First-principles data

CuAu2NbTe4 (P-42m) | r²SCAN+rVV10 | magnetic moment per atom 0.00 μB/atom